DFT results

* ZnSe(110) covered by ScAs: r²SCAN interfacial energy 0.00 J m⁻²
* Si(110) covered by CoSi, with interfacial Te: r²SCAN interfacial energy 1.71 J m⁻²
* AlN(10-10) covered by CaPb3: r²SCAN interfacial energy 1.49 J m⁻²
* GaN(000-1) covered by RhTe: r²SCAN interfacial energy 1.42 J m⁻²
* AlAs(001) covered by Lu3Si5: r²SCAN interfacial energy 0.31 J m⁻²
* Ge(111) covered by La2Ni3: r²SCAN interfacial energy -1.94 J m⁻²
* GaN(10-10) covered by Ti2N: r²SCAN interfacial energy -1.27 J m⁻²
* BP(110) covered by TiSi2: r²SCAN interfacial energy 1.55 J m⁻²